Calculated properties

[r2SCAN+rVV10] Cs₂HgTeBr₆ (Fm3̄m): highest NQR line (Br) = 144 MHz
[r2SCAN+U] barium titanium niobium oxide (Ba₂TiNbO₆) (Fm3̄m): highest NQR line (O) = 0.284 MHz
[r²SCAN] lithium radium rhenium oxide (LiRa₂ReO₆) (Fm3̄m): highest NQR line (O) = 0.275 MHz
[r2SCAN+rVV10] francium lithium americium bromide (Fr₂LiAmBr₆) (Fm3̄m): highest NQR line (Br) = 35.7 MHz
[r²SCAN] rubidium barium cobalt hydride (RbBaCoH₆) (F4̄3m): highest NQR line (H) = 0.052 MHz
[r²SCAN] MgRh6SiAs3 (P-6m2): highest NQR line (As) = 30.9 MHz
[r2SCAN+rVV10] cesium sodium copper chloride (Cs₂NaCuCl₆) (Fm3̄m): highest NQR line (Cl) = 18.1 MHz
[r²SCAN] Ba2YNbO6 (Fm-3m): highest NQR line (O) = 0.220 MHz
[r²SCAN] Ti₂NiPt₂CuZn₂ (P4̄m2): highest NQR line (Zn) = 0.282 MHz
[r2SCAN+U] barium manganese uranium oxide (Ba₂MnUO₆) (Fm3̄m): highest NQR line (O) = 0.303 MHz
[r²SCAN] barium aluminum neptunium sulfide (Ba₂AlNpS₆) (Fm3̄m): highest NQR line (S) = 2.62 MHz
[r²SCAN] Sr-Ir-Pt-Zn compound Sr₂IrPtZn₆ (Fm3̄m): highest NQR line (Zn) = 13.1 MHz
[r2SCAN+rVV10] potassium lithium scandium bromide (K₂LiScBr₆) (Fm3̄m): highest NQR line (Br) = 46.4 MHz
[r2SCAN+rVV10] francium copper scandium chloride (Fr₂CuScCl₆) (Fm3̄m): highest NQR line (Cl) = 8.98 MHz
[r²SCAN] Ba2BiRhO6 (Fm-3m): highest NQR line (O) = 1.90 MHz
[r²SCAN] calcium magnesium gallium nitride (Ca₂MgGaN) (P4/mmm): highest NQR line (N) = 0.926 MHz
[r2SCAN+rVV10] francium silver aluminum chloride (Fr₂AgAlCl₆) (Fm3̄m): highest NQR line (Cl) = 13.8 MHz
[r²SCAN] strontium rhodium antimonide (SrRh₄Sb₁₂) (Im3̄): highest NQR line (Sb) = 50.7 MHz
[r²SCAN] Ba-Ni-Ag-Zn compound Ba₂NiAgZn₆ (Fm3̄m): highest NQR line (Zn) = 9.61 MHz
[r2SCAN+U] Cs2NaCeCl6 (Fm-3m): highest NQR line (Cl) = 2.03 MHz
[r²SCAN] CsTe₂O₆ (Fd3̄m): highest NQR line (O) = 2.91 MHz
[r²SCAN] iron indium antimonide (Fe₄InSb₁₂) (Im3̄): highest NQR line (Sb) = 69.6 MHz
[r²SCAN] cubic Sr₂CdWO₆: highest NQR line (O) = 0.277 MHz
[r2SCAN+U] rubidium uranium tantalum oxide (Rb₂UTaO₆) (Fm3̄m): highest NQR line (O) = 0.426 MHz